{"formula": "Al4 Ni1 Rh1", "sg": "I422, #97", "xc": "optB86b-vdW", "density of states within about 0.2 eV of the Fermi level [states/eV per atom]": 0.433}